Computed values

Rh-doped W(110) (one substitutional Rh in the topmost layer) by BEEF-vdW on rescaled rev-vdW-DF2 geometries (remark: the same calculation in rev-vdW-DF2 missed its lab check on pure metals) -> substitution energy of Rh for W relative to bulk Rh and bulk W -0.51 eV, solute segregation energy (zero at the corresponding site 4.4 Å deep, negative where this site is more stable) -1.36 eV
substitutional Sb on the Ta site in amorphous Ru50Ta50, unweighted average over sites by PBEsol on r²SCAN geometries (remark: not checked against measurements; a learned potential made the glass; only 2 sites gave a value) -> E_f of the substitutional defect relative to bulk Sb and bulk Ta 0.60 eV
substitutional K on the W site in amorphous W36Si14N50, unweighted average over sites by r2SCAN meta-GGA (remark: not checked against measurements; a learned potential made the glass; the glass settled further at some sites) -> E_f of the substitutional defect relative to bulk K and bulk W 1.42 eV
one substitutional Nb at a first-layer Si site on Mo/Si-terminated MoSi2(110) in its tetragonal form by RPBE on rescaled rev-vdW-DF2 geometries (remark: the same calculation in rev-vdW-DF2 missed its lab check on pure metals) -> substitution energy of Nb for Si relative to bulk Nb and bulk Si 0.26 eV, solute segregation energy (zero at the corresponding site 4.5 Å deep, negative where this site is more stable) -1.99 eV
rhodium replacing one ruthenium atom in the topmost atomic plane of the aluminum/ruthenium-terminated (110) surface of RuAl by r²SCAN+rVV10 on rescaled rev-vdW-DF2 geometries (remark: the same calculation in rev-vdW-DF2 missed its lab check on pure metals; the slab may have a lower magnetic state) -> substitution energy of Rh for Ru relative to bulk Rh and bulk Ru -1.16 eV, solute segregation energy (zero at the corresponding site 4.2 Å deep, negative where this site is more stable) -0.10 eV
Sc-terminated ScSi(010) surface with one Sc atom at 2.6 Å depth replaced by S, cell axes ordered c < a < b, S displaced from the lattice site after relaxation by BEEF-vdW on rescaled rev-vdW-DF2 geometries (remark: the same calculation in rev-vdW-DF2 missed its lab check on pure metals; run without spin, though it may be magnetic) -> substitution energy of S for Sc (S referenced to gas-phase H2S minus H2, Sc to solid Sc) 2.35 eV, solute segregation energy (zero at the corresponding site 4.8 Å deep, negative where this site is more stable) -0.06 eV
Hf in place of one Co atom 3.8 Å below the Co/Si-terminated CoSi2(110) surface, Hf relaxes off the site by RPBE on rescaled rev-vdW-DF2 geometries (remark: the same calculation in rev-vdW-DF2 missed its lab check on pure metals) -> formation energy of substitutional Hf on the Co site, referenced to solid Hf and ferromagnetic solid Co 2.19 eV
Ir in place of one Ni atom 4.3 Å below the Al-terminated NiAl(100) surface by BEEF-vdW on rescaled rev-vdW-DF2 geometries (remark: the same calculation in rev-vdW-DF2 missed its lab check on pure metals; the clean slab may be magnetic) -> formation energy of substitutional Ir on the Ni site, referenced to solid Ir and ferromagnetic solid Ni -0.43 eV
In in place of one Si atom 5.1 Å below the Si/Ti-terminated Ti5Si3(0001) surface by rev-vdW-DF2 (remark: this method missed its lab check on pure metals; run without spin, though it may be magnetic) -> substitutional impurity formation energy (μ_In set by gaseous InH3 minus 3/2 H2, μ_Si by bulk solid Si) 0.13 eV
Sc in place of one Ru atom 2.2 Å below the Ru/Si-terminated CsCl-type RuSi(110) surface by RPBE on rescaled rev-vdW-DF2 geometries (remark: the same calculation in rev-vdW-DF2 missed its lab check on pure metals) -> substitution energy of Sc for Ru relative to bulk Sc and bulk Ru 0.80 eV, solute segregation energy (zero at the corresponding site 4.2 Å deep, negative where this site is more stable) -0.61 eV
Cu in place of one Ti atom 2.2 Å below the TiN(100) surface by BEEF-vdW on rescaled rev-vdW-DF2 geometries (remark: the same calculation in rev-vdW-DF2 missed its lab check on pure metals) -> substitution energy of Cu for Ti relative to bulk Cu and bulk Ti 4.16 eV, solute segregation energy (zero at the corresponding site 4.2 Å deep, negative where this site is more stable) -0.36 eV
substitutional Pd on one Si site 4.4 Å below the Si-terminated (112) surface of tetragonal WSi2 by RPBE on rescaled rev-vdW-DF2 geometries (remark: the same calculation in rev-vdW-DF2 missed its lab check on pure metals) -> substitution energy of Pd for Si relative to bulk Pd and bulk Si 1.97 eV
substitutional I impurity at a lattice site 4.4 Å beneath the (10-11) surface of Ru by r²SCAN+rVV10 on rescaled rev-vdW-DF2 geometries (remark: the same calculation in rev-vdW-DF2 missed its lab check on pure metals) -> substitution energy of I for Ru (I referenced to gas-phase HI minus ½ H2, Ru to solid Ru) 3.79 eV
one I atom filling a single Si vacancy 5.0 Å beneath the Si/Ti-terminated (210) facet of TiSi, b shortest, a longest axis (b < c < a) by RPBE on rescaled rev-vdW-DF2 geometries (remark: the same calculation in rev-vdW-DF2 missed its lab check on pure metals) -> substitution energy of I for Si (I referenced to gas-phase HI minus ½ H2, Si to solid Si) 4.41 eV
substitutional Ga on the W site in amorphous Ru46W28N26, unweighted average over sites by r2SCAN meta-GGA (remark: not checked against measurements; a learned potential made the glass; only 2 sites gave a value) -> E_f of the substitutional defect relative to bulk Ga and bulk W 0.66 eV
substitutional Hf impurity at a lattice site 0.7 Å beneath the (111) surface of Mo by RPBE on rescaled rev-vdW-DF2 geometries (remark: the same calculation in rev-vdW-DF2 missed its lab check on pure metals) -> substitution energy of Hf for Mo relative to bulk Hf and bulk Mo -0.16 eV, solute segregation energy (zero at the corresponding site 5.2 Å deep, negative where this site is more stable) -0.09 eV